First-principles data

LaY₃N₄ (space group #221); DFT-LDA (remark: doubtful: it includes the strain energy of another functional's geometry); energy of mixing ΔE_mix (reference states: LaN and YN, both in space group Fm3̄m): 87.70 meV/atom